Computed values

We ran transition-state theory on r2SCAN+rVV10 (no better than guessing on published processes) on the initial uptake of bis(ethylbenzene)molybdenum after the inhibitor 3-hexyne (100 Pa; a full layer wherever it stays) on bare W(110) surface versus an amorphous Si3N4 surface with 4.3 NH2 per nm² and 4.3 NH per nm² (precursor at 10 Pa) (remark: this method missed its lab check on sticking probabilities; first steps on ideal surfaces, not a film's selectivity; one patch of a glass that a learned potential made; the slab has a lower form; this approach missed its lab check on selectivity; uptake on Si3N4 is rough; uptake on W(110) is rough) and found that its orders of magnitude by which uptake on W(110) is faster than on Si3N4 at 150 °C is 0.6, its orders of magnitude by which uptake on W(110) is faster than on Si3N4 at 250 °C is 0.5 and its orders of magnitude by which uptake on W(110) is faster than on Si3N4 at 350 °C is 0.4.